First-principles data

Calculations on the (001) face of tetragonal Nb5CuB2 (I4/mcm) with r²SCAN yield a γ_surf of 2.32 J/m^2.

Calculations on the (20-3) face of monoclinic Cs2TaNiS4 (C2/c) with r2SCAN+rVV10 yield a γ_surf of 0.29 J/m^2.

With r²SCAN, we obtain for the (210) face of Cr3Si-type Ti3Pt a γ_surf of 2.20 J/m^2.

Calculations on the (01-1) face of triclinic Lu7Y8MnO16(O2)8 (P1) with r²SCAN (remark: may be polar) yield a γ_surf of 1.21 J/m^2.